Calculated properties

compound & symmetry & case & functional & remark & result \\
\hline
C$_4$H$_7$I$_2$NS$_2$ & Cc, #9 & at 10 GPa & PBEsol+D3 & doubtful & conduction-band effective mass 1.38 m_e \\
Ti$_2$NbCu$_6$Al$_3$ & P4/mmm, #123 & -1.5% biaxial strain in the (001) plane & HSE06 & - & D(E) averaged from about 0.4 eV below to about 0.4 eV above E$_F$ 0.381 states/eV per atom; spin polarization near E$_F$ 1.16 %; largest single-site spin moment (m$_{max}$) 0.851 μB; E(ε) − E(0) 2.213 meV per atom; average in-plane stress (tensile positive) -2.049 GPa \\
C14H14N4O4 & P-1 & - & GLLB-SC & doubtful & conduction-band effective mass 3.97 m_e \\
CaAgTeF & P4/nmm, #129 & +1% uniaxial strain along [001], other dimensions held & PBEsol & - & E(ε) − E(0) 0.346 meV per atom; uniaxial stress σ (positive in tension) 0.752 GPa \\
rocksalt yttrium(III) phosphide & Fm-3m, #225 & - & r²SCAN & - & D(E) averaged from about 0.2 eV below to about 0.2 eV above E$_F$ 0.074 states/eV per atom; isotropic shear modulus μ (Hill approximation) 64.47 GPa; Hill Young's modulus E$_H$ 156.3 GPa; C$_{11}$ 208.0 GPa; C$_{12}$ 31.62 GPa; C$_{44}$ 52.18 GPa \\
Au$_2$Al$_2$SeS$_3$ & C2, #5 & - & HSEsol & - & average volume per atom 20.9 Å³/atom \\
Cs2Hg2Br2I3Cl & Pm & - & r²SCAN & - & shortest center-to-vertex distance in the I coordination polyhedron 2.743 Å; largest I–ligand distance in the first coordination shell 2.789 Å \\
IrSb$_2$ & Fm-3m, #225 & - & r²SCAN & - & average volume per atom 22.4 Å³/atom \\
LaAlTeSe & Pm, #6 & - & HSE06 & - & unit-cell edge length a 4.369 Å; lattice parameter b 12.90 Å; c lattice constant 6.127 Å; density 5.718 g/cc; mean NN distance 2.732 Å; conventional-cell β 110.0 degrees \\
Pt3CuGe6 & R-3m & +1% uniaxial strain along [0001] & r²SCAN & - & D(E) averaged from about 0.2 eV below to about 0.2 eV above E$_F$ 0.315 states/eV per atom; E(ε) − E(0) 0.845 meV per atom; uniaxial stress σ (positive in tension) 1.661 GPa \\
PbCd$_3$Te$_4$ & R3m, #160 & - & SCAN+rVV10 & - & hole effective mass m$_h$* harmonically averaged over directions 0.576 m_e \\
Sr2ZrIrO6 & C2/m & - & LDA & - & calculated band-gap energy 0.00 eV \\